{"compound": "the reaction NH2* → NH* + H* on N/Ti-terminated TiN(100)", "method": "harmonic transition-state theory on optB88-vdW//rev-vdW-DF2", "remark": "the same calculation in rev-vdW-DF2 missed its lab check on barriers", "log10(k1/s⁻¹), forward step, T = 200 °C": -3.9, "log10(k1/s⁻¹), forward step, T = 300 °C": -1.1, "log10(k1/s⁻¹), forward step, T = 400 °C": 0.9, "log10(k_rev/s⁻¹) at 300 °C, per site at unit coverages": 7.3}
{"compound": "cleavage of surface-bound SiN into adsorbed N and Si atoms on the Al-terminated (110) facet of γ-TiAl", "method": "harmonic transition-state theory on r2SCAN+rVV10//rev-vdW-DF2", "remark": "the same calculation in rev-vdW-DF2 missed its lab check on barriers; the slab's lower magnetic state isn't used", "log10(k1/s⁻¹), forward step, T = 200 °C": 9.4, "log10(k1/s⁻¹), forward step, T = 300 °C": 10.0, "log10(k1/s⁻¹), forward step, T = 400 °C": 10.4, "log10(k_rev/s⁻¹) at 300 °C, per site at unit coverages": 8.2}